Calculated properties

DFT-HSE06 gives Y on Mo's site in free-standing monolayer 2H-MoTe2 (remark: a lower bound, as the guest's own compounds aren't counted; not checked against measurements) a formation energy when neutral (Mo-rich, with Y from hcp Y) of -0.57 eV and a formation energy when neutral (Te-rich, with Y from hcp Y) of -1.57 eV.

rev-vdW-DF2 predicts that Ga-site Sn in free-standing GaSe single layer (remark: a lower bound, as the guest's own compounds aren't counted; not checked against measurements) has a formation energy when neutral (Ga-rich, with Sn from α-Sn) of 1.52 eV and a formation energy when neutral (Se-rich, with Sn from α-Sn) of 0.47 eV.

rev-vdW-DF2 gives niobium atom replacing hafnium in a free-standing 1T-HfSe2 monolayer (remark: not checked against measurements) a formation energy when neutral (from bcc Nb and hcp Hf) of 2.11 eV.

r²SCAN+rVV10 gives Mo-site Re in free-standing MoSi2N4 single layer (remark: depends on the cell's size; not checked against measurements) a formation energy when neutral (from hcp Re and bcc Mo) of 2.21 eV.

DFT-HSE06 predicts that Pt adatom defect on a suspended 1T-HfS2 monolayer (remark: a hybrid suits the metal reservoir poorly; not checked against measurements) has a formation energy when neutral (from fcc Pt) of 0.99 eV.

rev-vdW-DF2 predicts that B-site carbon with a neighboring hydrogen adatom in a substrate-free single layer of h-BN (remark: not checked against measurements) has a formation energy when neutral (from graphite, H2 gas and α-B) of 3.09 eV.

DFT-HSE06 predicts that substitutional defect I_Se in an unsupported 2H-WSe2 sheet one monolayer thick (remark: a lower bound, as the guest's own compounds aren't counted; not checked against measurements) has a formation energy when neutral (W-rich, with I from solid I) of 1.57 eV and a formation energy when neutral (Se-rich, with I from solid I) of 2.54 eV.

r²SCAN+rVV10 gives a free-standing 2H-MoS2 monolayer containing Cl_S next to V_S in the opposite S sublayer (remark: a lower bound, as the guest's own compounds aren't counted; not checked against measurements) a formation energy when neutral (Mo-rich, with Cl from Cl2 gas) of 0.59 eV and a formation energy when neutral (S-rich, with Cl from Cl2 gas) of 3.37 eV.

DFT-HSE06 gives substitutional Ti on the Mo site with an adjacent H adatom in freestanding single-layer 2H-MoSe2 (remark: the same atoms are lower as another defect; a lower bound, as the guest's own compounds aren't counted; not checked against measurements) a formation energy when neutral (Mo-rich, with Ti from hcp Ti and H from H2 gas) of 0.15 eV and a formation energy when neutral (Se-rich, with Ti from hcp Ti and H from H2 gas) of -2.16 eV.

DFT-HSE06 predicts that N on S's site beside N on S's site in the same plane in free-standing monolayer 2H-WS2 (remark: a lower bound, as the guest's own compounds aren't counted; not checked against measurements) has a formation energy when neutral (W-rich, with N from N2 gas) of 1.16 eV and a formation energy when neutral (S-rich, with N from N2 gas) of 3.91 eV.

rev-vdW-DF2 gives Ga-site Sb in free-standing GaS single layer (remark: not checked against measurements) a formation energy when neutral (from solid Sb and solid Ga) of 2.60 eV.

rev-vdW-DF2 gives chromium atom replacing zirconium in a free-standing 1T-ZrS2 monolayer (remark: depends on the cell's size; a lower bound, as the guest's own compounds aren't counted; not checked against measurements) a formation energy when neutral (Zr-rich, with Cr from bcc Cr) of 3.91 eV and a formation energy when neutral (S-rich, with Cr from bcc Cr) of -0.79 eV.

rev-vdW-DF2 gives Cl adatom defect on a suspended 1T-PtSe2 monolayer (remark: not checked against measurements) a formation energy when neutral (from Cl2 gas) of -0.07 eV.

rev-vdW-DF2 gives nitrogen atom replacing sulfur in a free-standing 1T-SnS2 monolayer (remark: a lower bound, as the guest's own compounds aren't counted; not checked against measurements) a formation energy when neutral (Sn-rich, with N from N2 gas) of 2.22 eV and a formation energy when neutral (S-rich, with N from N2 gas) of 2.77 eV.

DFT-HSE06 predicts that a vacancy of Se in free-standing monolayer MoSSe (Janus 2H) (remark: not checked against measurements) has a formation energy when neutral (from solid Se) of 2.55 eV.

rev-vdW-DF2 gives indium atom replacing tin in a free-standing 1T-SnSe2 monolayer (remark: a carrier spreads over the cell; a lower bound, as the guest's own compounds aren't counted; not checked against measurements) a formation energy when neutral (Sn-rich, with In from solid In) of 0.47 eV and a formation energy when neutral (Se-rich, with In from solid In) of -0.34 eV.